Computed values

At the r2SCAN level, a (11-20)-oriented surface of InGa4AsSb4 (space group R3m) (6.5-Å-thick slab) shows a theoretical band gap of 0.38 eV.
According to HSE12s, a (010)-oriented surface of MnRh6Al5 (space group Cmmm) (6.3-Å-thick slab) has a work function of 4.71 eV.
According to rev-vdW-DF2, CdAt2 (space group P-3m1) (remark: without LO-TO splitting) has a top optical phonon of 117 cm-1.
According to r2SCAN, cubic Laves phase NbCo2 has a density of states within about 0.4 eV of the Fermi level of 1.426 states/eV per atom.
At the r2SCAN+SOC level, ZrTaIr2 (space group P4/mmm) shows an energy of formation of -0.74 eV/atom.
At the BEEF-vdW level, the point defect Sc_{In} in chalcopyrite CuInSe2 (space group I-42d) (substituted fraction x = 1/8) shows a theoretical gap between filled and empty levels of 0.000 eV.
According to PBEsol, the point defect Hg_{Zn} (site 2 of 2) in CdZn2Te3 (space group C222_1) (substituted fraction x = 1/8) (remark: doubtful: it relaxed to a cell whose proportions differ from the given one's by over 8%) has a substitution energy of 0.53 eV.
According to LDA, the neutral point defect Sn_{Si} (site 5 of 6) in SnSi3C2Ge2 (space group Pm) (pure-element reservoirs, 32-atom supercell) (remark: doubtful: it includes the strain energy of another functional's geometry) has a defect formation energy of 0.77 eV.
According to HSE06, the point defect Si_{Al} in L21 Co2FeAl (substituted fraction x = 1/8) has a net spin moment of the cell of 41 μB and a largest spin moment on one atom of 3.189 μB.
According to HSE06, Hf6MnSn2 (space group P-62m) has a density of states within about 0.4 eV of the Fermi level of 0.631 states/eV per atom.
At the r2SCAN level, a (100) film of RhAs (about 11 Å thick, with Zr for the outermost As) shows a theoretical band gap of 0.00 eV.
At the HSE03 level, a (010)-oriented surface of LaAuS2 (space group C2/m) (11.5-Å-thick slab) shows a theoretical band gap of 2.18 eV.
At the r2SCAN level, a neutral Mn vacancy in VMnGaC (space group P-3m1) (32-atom cell) shows a mean outward shift of the defect site's first shell of neighbours of 0.044 Å and a largest shift of a host atom of 0.105 Å.
At the HISS+SOC level, Mg2STe (space group R3m) shows a theoretical smallest direct gap of 2.390 eV.
According to HSE06, Ba6Sr2Pd (space group Fm-3m) has a theoretical band gap of 0.00 eV.
According to r2SCAN, the (100) surface of Rb2VCl3F (space group Immm) (4.2 Å film) (remark: not the ground state) has a theoretical band gap of 1.84 eV.
According to rev-vdW-DF2, the point defect Sn_{Ta} (site 2 of 2) in 6R-TaS2 (substituted fraction x = 1/8) (remark: doubtful: it includes the strain energy of another functional's geometry) has a substitution energy of 4.08 eV.
According to HSE12s+SOC, a (100)-oriented surface of Ti3Zn2Ga (space group Cmmm) (5.9-Å-thick slab) has a density of states within about 0.2 eV of the Fermi level of 0.675 states/eV per atom.
At the r2SCAN level, a (110)-oriented surface of RbKBrI (space group P4/mmm) (3.5-Å-thick slab) shows a theoretical band gap of 4.76 eV.
According to LDA, RhCo2 (space group P4/nmm) has a density of states within about 0.2 eV of the Fermi level of 1.381 states/eV per atom, a spin polarisation near the Fermi level of -21.29 % and a largest spin moment on one atom of 1.576 μB.
At the PBEsol level, Ag3ZnIn3 (space group P6_3/mmc) (remark: doubtful: the cell is unstable against strain in DFT) shows an elastic constant C11 of 38.93 GPa, an elastic constant C12 of 91.07 GPa, an elastic constant C13 of 69.51 GPa, an elastic constant C33 of 98.08 GPa and an elastic constant C44 of 12.82 GPa.
At the PBEsol level, the neutral point defect V_{Ni} in FeNiAu2 (space group P4mm) (calculated in a cell of 32 atoms) shows a density of states within about 0.4 eV of the Fermi level of 0.779 states/eV per atom, a spin polarisation near the Fermi level of -58.11 %, a net spin moment of the cell of 26.89 μB and a largest spin moment on one atom of 2.860 μB.
At the LDA level, the neutral point defect V_{P} (next to 1 Al and 3 Ga) in Ga5AlN4P2 (space group P3) (pure-element reservoirs, 36-atom supercell) (remark: doubtful: it includes the strain energy of another functional's geometry) shows a defect formation energy of 2.67 eV.
According to PBEsol, the point defect Mg_{Ag} (site 3 of 4) in Ag2Cu3In (space group P3m1) (substituted fraction x = 1/16) has a lattice constant a of 2.862 Å, a lattice constant c of 25.77 Å, a mean distance from the doped site to its 12 nearest neighbours of 2.842 Å and a change in volume per atom of 0.299 %.